DFT results

crystal; symmetry; system; method; enthalpy of formation [eV per atom]
KCa2CuO2Cl3; P4/nmm; -; r2SCAN; -2.27
NpSi2; I41/amd; ISPIN = 1; r2SCAN; 0.03
Rb2Te; Fddd; -; r²SCAN+rVV10; -1.09
TlLuYF7; Cmcm; -; r2SCAN; -3.92
Y2O2(CN2); P-3m1; -; r2SCAN; -2.40
Cs2FeSbSe4; C2/m; -; r²SCAN+rVV10; -0.84
Ba2CoTcO6; Fm-3m; -; r²SCAN+U; -2.33
YNiPd2H; P4/mmm; -; r2SCAN; -0.49
TlTbP2Se6; P21; -; HSE06+D3; -0.76
TaFe4As2; P42/mnm; -; r2SCAN; -0.03
Li3Pd; Pm-3n; -; r2SCAN; -0.24
glaserite-type Rb3LuV2O8; -; -; r²SCAN+rVV10; -2.83
Ag7O8; Fm-3m; -; r2SCAN; -0.10
Li2LuScO4; P2/c; -; r2SCAN; -3.15
MnOF2; Cmc21; -; r²SCAN+rVV10; -2.38
Rh6Hg2B; P-3m1; -; r2SCAN; -0.01